Computed values

At the HSE06 hybrid DFT level, InYSe3 (#11) shows a calculated band gap of 2.22 eV.